Computed values

When a Ge atom occupying a Zr lattice site neighboring a Cl atom occupying an O lattice site in baddeleyite (zirconium dioxide) (charge 0, spin 1/2, on the O site with 3 Zr at a mean 2.09 Å, about C1 symmetry, nucleus: Ge with 4 O at 1.82 to 2.16 Å and 1 Cl at 2.43 Å, part of the defect and with the most spin) is calculated with HSE (remark: this charge is never the stable one; the sign means little, as η is near 1), the nuclear quadrupole coupling constant C<sub>Q</sub> of ⁷³Ge is -31.8 MHz and the electric field gradient asymmetry parameter is 0.93. We ran r²SCAN on a Zr atom occupying a Hf lattice site neighboring a Mg atom occupying a Hf lattice site in m-hafnia (charge state 0) (remark: such values missed their lab check) and found that its initial-state O 1s core-level binding-energy shift relative to the perfect crystal (single atom 3.1 Å from the defect center, lower value of the 2 inequivalent sites at that distance) is -0.39 eV, its initial-state ΔE<sub>B</sub>(O 1s) w.r.t. perfect crystal (one atom at r = 3.1 Å from defect center, higher-valued of 2 site types at this r) is 0.15 eV, its ΔE<sub>B</sub>(O 1s) w.r.t. perfect bulk (initial-state approx., 1 atom, 3.4 Å from defect center) is -0.47 eV, its ΔE<sub>B</sub>(O 1s) w.r.t. perfect bulk (initial-state approx., 1 atom, 3.5 Å from defect center) is -0.07 eV, its ΔE<sub>B</sub>(O 1s) w.r.t. perfect bulk (initial-state approx., 1 atom, 3.7 Å from defect center) is 0.22 eV and its initial-state O 1s core-level binding-energy shift relative to the perfect crystal (single atom 3.8 Å from the defect center, lower value of the 2 inequivalent sites at that distance) is -0.19 eV. When an As atom occupying a N lattice site neighboring an As atom occupying a N lattice site in wurtzite gallium(III) nitride (No. 186) (spin-polarized, total moment 0 μB at charge state +2 and 1 μB at charge state +1) is calculated with HSE (remark: such barriers missed their lab check, and real ones can be far lower), the classical electron capture barrier at charge +2 from the configuration coordinate diagram is 0.39 eV, the activation barrier for capture of an electron at charge +2, Marcus model is 0.37 eV, the E<sub>b</sub>,p (classical, CC diagram, q = +1 before capture) is 0.05 eV and the Marcus barrier height for hole trapping at the defect with charge +1 is 0.02 eV. We ran PBEsol at r2SCAN's lattice on a S atom occupying a P lattice site neighboring P on the In site in zinc-blende indium(III) phosphide (No. 216) (charge +1, C3v symmetry, local vibrational mode: the 3rd highest of 6 found about its light atoms, 2-fold degenerate, in a phonon gap) (remark: its lab check passed, but had no case like this; further local modes may be missing) and found that its vibrational wavenumber in the harmonic approximation using a cell with 64 sites and a single k point is 273 cm^-1. We ran r2SCAN+rVV10//rev-vdW-DF2 on CH<sub>3</sub>O* on Rh(211) with C5H5 preadsorbed at 1.7 nm⁻² (1.78 nm² surface supercell) (remark: the same calculation in rev-vdW-DF2 missed its lab check on clean surfaces; the search may have missed a lower arrangement of the layer; the slab's lower magnetic state isn't used) and found that its formation energy w.r.t. CH<sub>4</sub>(g) + H<sub>2</sub>O(g) + H<sub>2</sub>(g) is 0.42 eV. We ran RPBE//rev-vdW-DF2 on the net reaction Ni(CH<sub>2</sub>CHCH<sub>2</sub>)<sub>2</sub>(gas) + 12 H<sub>2</sub>O(gas) → Ni(solid) + 6 CO<sub>2</sub>(gas) + 17 H<sub>2</sub>(gas) (remark: this method missed its lab check, putting depositions too far uphill) and found that its reaction energy without zero-point or thermal corrections is 4.36 eV, its Δ<sub>r</sub>G at 200 °C, p<sub>i</sub> = 1 bar for every gas is -3.50 eV, its Δ<sub>r</sub>G at 300 °C, p<sub>i</sub> = 1 bar for every gas is -4.53 eV and its Δ<sub>r</sub>G at 400 °C, p<sub>i</sub> = 1 bar for every gas is -5.60 eV. When (Zn, H) co-doped anatase TiO<sub>2</sub> (1 Zn_Ti + 2 H_i in 16 f.u.) (minimum-energy configuration among those examined, symmetry P1, at zero applied stress) is calculated with DD-PBE0 on r2SCAN+rVV10 geometries (remark: not checked against measurements), the theoretical band gap is 3.5 eV. When the decomposition of adsorbed SiCl<sub>4</sub> to adsorbed SiCl<sub>3</sub> and adsorbed Cl on silicon-terminated tetragonal WSi<sub>2</sub>(112) with 14.5 extra silicon atoms preadsorbed per square nanometer (1.24 nm² surface supercell) is calculated with rev-vdW-DF2 (remark: the search may have missed a lower arrangement of the layer; the saddle is mainly another motion than the bond's breaking), the Si-Cl separation at the saddle point for the dissociating bond is 2.13 angstrom, the rigid-slab imaginary frequency at the first-order saddle point, given as a positive number is 77 cm^-1, the total net Bader charge of the adsorbed species in the TS geometry is -0.24 e and the ZPE correction to the forward barrier is -0.02 eV. When the gas-phase dissociative ionization e⁻ + SbH2(OtBu) → SbH(OtBu) + H⁺ + 2 e⁻ is calculated with CCSD(T)//ωB97X-D3(BJ) (remark: not checked against measurements), the minimum energy thermochemically required for the reaction at 0 K is 16.31 eV. When the etch step COF2(g) → COF (on 1 Mg and 1 O) + F (on 2 Mg), with the surface's Mg-O parted (COF2 breaking its C-F bond) on bare MgO(100) (1.41 nm² cell) is calculated with HSE06-D3(BJ)//r2SCAN+rVV10 (remark: the product is barely a minimum), the theoretical HOMO–LUMO gap of the thin slab with the reaction products adsorbed, including surface states is 4.78 eV. When a missing Ga atom neighboring a S atom occupying an O lattice site in monoclinic gallium(III) oxide (charge 0, spin 1/2, on the Ga site with 4 O at a mean 1.84 Å and the O site with 3 Ga at a mean 1.87 Å, about C1 symmetry, nucleus: Ga with 6 O at 1.93 to 2.05 Å, 3.08 Å from the atom with the most spin) is calculated with PBEsol on HSE06 geometries (remark: a lower, rearranged state exists; the isotropic part lacks core polarization), the ⁶⁹Ga isotropic hyperfine coupling is 53.2 MHz and the axial hyperfine coupling constant b of ⁶⁹Ga (with A∥ = a + 2b) is 2.51 MHz. We ran B3LYP-D4/C-PCM on transition state 1 of the Si(OSiH<sub>3</sub>)F<sub>2</sub>-OSiH<sub>3</sub> + OH⁻ reaction in water (Si–O scission, cluster model of SiO<sub>2</sub>) (2 further explicit waters, etchant at 1 mol/L, associative path; at this point: Si-O forms and H transfer) and found that its Si–O distance to the leaving group is 1.609 angstrom, its unsigned wavenumber of the imaginary mode is 473 cm^-1, its forming Si–O bond distance is 2.481 angstrom and its angle θ between the incipient bond and the bond to the leaving group (LG) is 81 °. When a C atom (bonded to H and 2 C; one of 3 alike) of intact adsorbed pyridine on Si(111):F with a single F on every topmost Si atom (surface coverage 0.87 nm⁻²) is calculated with HSE06 ΔSCF on r2SCAN+rVV10 geometries (remark: an idealized termination; less sure, as electrons probably drifted into a level that the hole pulls down), the binding energy E<sub>b</sub> of the carbon 1s level with respect to the vacuum level of the surface without adsorbates (calibrated to one measured line) is 292.02 eV. We ran r2SCAN ΔSCF on r2SCAN+rVV10 geometries on an O atom (in C2H6ClO3Si; bonded to O and Si) of the adsorbed product of the step O-SiMe2Cl* + O3 → O-SiMeCl(OOOMe)* (earlier: SiMe2Cl2 binds at O-H and loses Cl as HCl) on hydroxylated α-cristobalite SiO<sub>2</sub>(101) (single silanols, 4.9 OH/nm²) (surface coverage 0.61 nm⁻²) (remark: not checked against measurements; the product may have lower forms; less sure, as electrons probably drifted into a level that the hole pulls down) and found that its O 1s binding energy shift relative to O bonded to O in gas-phase O<sub>3</sub> is -2.95 eV and its core-hole relaxation part of ΔE<sub>B</sub>(O 1s) w.r.t. O bound to a neighbouring O in gas-phase O<sub>3</sub> is -1.72 eV. When the aqueous cleavage of the Si-O bond of Si(OSiH3)3-OH (a cluster model of SiO2) by water (helped by HF) (3 further explicit waters, etchant at 1 mol/L, an alternative to the lowest path found, associative path) is calculated with PBE0-D3(BJ)/SMD//B3LYP-D4 (remark: this method missed its lab check), the Gibbs free energy of activation ΔG‡ at 25 °C for the greatest climb from the reactants or any previously reached minimum is 84.0 kJ mol⁻¹. We ran LAK on r2SCAN geometries on an O atom (bonded to 2 In and 2 Ga at 1.82 to 2.38 Å) in amorphous In-Ga oxide (In:Ga = 3:1) (defect-free, quenched sample 8) (remark: such values missed their lab check; a learned potential made the glass) and found that its NQCC C_Q for ¹⁷O is 3.47 MHz.